According to r²SCAN, osmium replacing zirconium ($\mathrm{Os_{Zr}}$) in monoclinic zirconium oxide (net magnetization 2 μB (q = +2), 3 μB (q = +1)) (remark: a lower electronic state was found; the carrier changes its orbital on the way; from an extrapolated curve; such barriers missed their lab check, and real ones can be far lower) has a classical electron-capture energy barrier from the crossing of the configuration-coordinate curves, initial charge +2 of 0.83 eV.
At the r²SCAN level, manganese replacing hafnium ($\mathrm{Mn_{Hf}}$) in ordered Hf$_{0.5}$Zr$_{0.5}$O$_{2}$ in Pc, monoclinic (net magnetization 4 μB (q = -1), 5 μB (q = -2)) (remark: the host also self-traps holes; from an extrapolated curve; such barriers missed their lab check, and real ones can be far lower) shows an E$_{b}$,p (classical, CC diagram, q = -2 before capture) of 0.38 eV.
According to HSE06, a substitutional nickel atom ($\mathrm{Ni_{Si}}$) in diamond cubic elemental silicon in Fd-3m, cubic (net magnetization 1 μB (q = -1), 2 μB (q = -2)) (remark: the spin is unsure; the carrier changes its orbital on the way; such barriers missed their lab check, and real ones can be far lower) has a classical electron-capture energy barrier from the crossing of the configuration-coordinate curves, initial charge -1 of 0.00 eV, a Marcus barrier height for electron trapping at the defect with charge -1 of 0.00 eV and a Marcus barrier for hole capture in charge state -2 of 1.53 eV.
According to DD-r2SCAN, carbon replacing nitrogen ($\mathrm{C_{N}}$) in beta-trisilicon tetranitride (3-coordinate N site, mean N–Si bond length 1.73 Å, spin-only moments 1 μB (charge 0) and 0 μB (charge -1), charge -1 in a higher-lying local minimum) (remark: such barriers missed their lab check, and real ones can be far lower) has a classical electron-capture energy barrier from the crossing of the configuration-coordinate curves, initial charge 0 of 2.38 eV, a Marcus barrier height for electron trapping at the defect with charge 0 of 2.43 eV, an E$_{b}$,p (classical, CC diagram, q = -1 before capture) of 1.71 eV and a Marcus barrier for hole capture in charge state -1 of 1.43 eV.